According to r2SCAN meta-GGA, interstitial H in amorphous In-Si-Zn oxide (In:Si:Zn = 3:1:2) (charge -1, as a hydroxyl whose O is bonded to Zn at 1.94 Å, In at 2.08 Å, with the next O 1.67 Å from H) (remark: a learned potential made the glass; this method's wavenumbers just missed their lab check) has a harmonic O-H stretch wavenumber of 3437 cm-1, a O-H bond length of 0.976 Å and a Bader charge of H of 0.62 e.
At the r2SCAN meta-GGA level, H at an interstitial site in amorphous In-Ga-Sn oxide (In:Ga:Sn = 1:1:1 at. ratio) (charge: +1, geometry: hydroxyl, O–Sn: 2.04 Å, O–In: 2.21 Å, H to next O: 1.59 Å) (remark: a learned potential made the glass; this method's wavenumbers just missed their lab check) shows a harmonic O-H stretch wavenumber of 3060 cm-1, a O-H bond length of 0.997 Å and a Bader charge of H of 0.62 e.